DFT results

crystal  symmetry  case  theory  conduction band minimum below the vacuum level [eV]  expt.
Sr2Cu2ZnO2S2  I4/mmm  (101) surface, ending in half a plane of ZnO over S, from the bulk band edges  HSE06  2.55  -
Sr3CuRhO6  C2/c  (001) surface, ending in Sr over O, from the bulk band edges  HSE06  2.95  -
2H-SnS2  P-3m1, No. 164  (0001) surface plane, S-terminated, with Sn beneath, from the bulk band edges  r2SCAN+rVV10  5.23  SnS2 (P-3m1): electron affinity 4.24 eV
Sc2VO4(AsO4)  I-4m2  (110) surface, ending in 2 O over ScV, from the bulk band edges  HSE06  4.37  -
ScVO4  Cmcm, No. 63  (112) surface plane, O-terminated, with O, O and VO beneath, from the bulk band edges  HSE06  4.29  -
Sr3CoRuO6  C2/c, No. 15  (110) surface plane, Sr-terminated, with O and O beneath, from the bulk band edges  r2SCAN+U  2.05  -
HgCd3Se4  P-43m  (100) surface, ending in Cd (out of HgCd) over 2 Se, from the bulk band edges  HSE06  4.75  -
MgV4O10  P-1  (01-1) surface, ending in O (out of VO) over V (out of VO) and O, from the bulk band edges  r2SCAN+U  6.18  -